{"compound": "actinium oxide iodide (AcOI)", "space_group": "P4/nmm", "method": "r²SCAN shifted to the HSE06 gap+SOC", "onset of direct absorption at 1 per μm [eV]": 5.04, "calculated onset above band gap [eV]": 0.57, "onset of direct absorption at 10 per μm [eV]": 5.53, "direct absorption at 589 nm [per μm]": 0.00, "efficiency of an ideal solar cell 0.5 μm thick by direct absorption [%]": 0.0}
{"compound": "C8H15F6N2P", "space_group": "P2_1/m", "method": "r²SCAN+rVV10 shifted to the HSE06 gap", "onset of direct absorption at 1 per μm [eV]": 6.40, "calculated onset above band gap [eV]": 0.00, "onset of direct absorption at 10 per μm [eV]": 6.41, "direct absorption at 589 nm [per μm]": 0.00, "efficiency of an ideal solar cell 0.5 μm thick by direct absorption [%]": 0.0}
{"compound": "Al3O3N", "space_group": "R-3m", "method": "r²SCAN shifted to the HSE06 gap", "onset of direct absorption at 1 per μm [eV]": 5.92, "calculated onset above band gap [eV]": 0.06, "onset of direct absorption at 10 per μm [eV]": 7.51, "direct absorption at 589 nm [per μm]": 0.00, "efficiency of an ideal solar cell 0.5 μm thick by direct absorption [%]": 0.0}
{"compound": "CsKB2F8", "space_group": "R-3m", "method": "r²SCAN shifted to the HSE06 gap", "onset of direct absorption at 1 per μm [eV]": 11.04, "calculated onset above band gap [eV]": 0.66, "onset of direct absorption at 10 per μm [eV]": 11.50, "direct absorption at 589 nm [per μm]": 0.00, "efficiency of an ideal solar cell 0.5 μm thick by direct absorption [%]": 0.0}
{"compound": "GaCa3N3", "space_group": "Cmce", "method": "r²SCAN shifted to the HSE06 gap", "onset of direct absorption at 1 per μm [eV]": 3.55, "calculated onset above band gap [eV]": 0.20, "onset of direct absorption at 10 per μm [eV]": 3.97, "direct absorption at 589 nm [per μm]": 0.00, "efficiency of an ideal solar cell 0.5 μm thick by direct absorption [%]": 1.1}
{"compound": "Ca2B2O5", "space_group": "P-1", "method": "r²SCAN shifted to the HSE06 gap", "onset of direct absorption at 1 per μm [eV]": 7.24, "calculated onset above band gap [eV]": 0.72, "onset of direct absorption at 10 per μm [eV]": 8.06, "direct absorption at 589 nm [per μm]": 0.00, "efficiency of an ideal solar cell 0.5 μm thick by direct absorption [%]": 0.0}
{"compound": "Li4Ca2MgSi2N6", "space_group": "C2/m", "method": "r²SCAN shifted to the HSE06 gap", "onset of direct absorption at 1 per μm [eV]": 4.93, "calculated onset above band gap [eV]": 0.34, "onset of direct absorption at 10 per μm [eV]": 5.23, "direct absorption at 589 nm [per μm]": 0.00, "efficiency of an ideal solar cell 0.5 μm thick by direct absorption [%]": 0.0}
{"compound": "vanadium antimonate (VSbO4)", "space_group": "P2_1/c", "method": "r²SCAN shifted to the HSE06 gap", "onset of direct absorption at 1 per μm [eV]": 2.78, "calculated onset above band gap [eV]": 0.22, "onset of direct absorption at 10 per μm [eV]": 2.80, "direct absorption at 589 nm [per μm]": 0.00, "efficiency of an ideal solar cell 0.5 μm thick by direct absorption [%]": 6.7}
{"compound": "Cm6TeO12", "space_group": "R-3", "method": "r²SCAN shifted to the HSE06 gap", "onset of direct absorption at 1 per μm [eV]": 3.62, "calculated onset above band gap [eV]": 0.53, "onset of direct absorption at 10 per μm [eV]": 4.97, "direct absorption at 589 nm [per μm]": 0.00, "efficiency of an ideal solar cell 0.5 μm thick by direct absorption [%]": 1.2}
{"compound": "KAsP2S6", "space_group": "P21", "method": "r²SCAN+rVV10 shifted to the HSE06 gap", "onset of direct absorption at 1 per μm [eV]": 3.23, "calculated onset above band gap [eV]": 0.06, "onset of direct absorption at 10 per μm [eV]": 3.63, "direct absorption at 589 nm [per μm]": 0.00, "efficiency of an ideal solar cell 0.5 μm thick by direct absorption [%]": 2.5}
{"compound": "VCa2BaF8", "space_group": "P2/m", "method": "r²SCAN+U shifted to the HSE06 gap", "onset of direct absorption at 1 per μm [eV]": 4.87, "calculated onset above band gap [eV]": 1.25, "onset of direct absorption at 10 per μm [eV]": 9.22, "direct absorption at 589 nm [per μm]": 0.00, "efficiency of an ideal solar cell 0.5 μm thick by direct absorption [%]": 0.0}
{"compound": "MgH4S2Cl2", "space_group": "C2/m", "method": "r²SCAN+rVV10 shifted to the HSE06 gap", "onset of direct absorption at 1 per μm [eV]": 5.76, "calculated onset above band gap [eV]": 0.91, "onset of direct absorption at 10 per μm [eV]": 6.77, "direct absorption at 589 nm [per μm]": 0.00, "efficiency of an ideal solar cell 0.5 μm thick by direct absorption [%]": 0.0}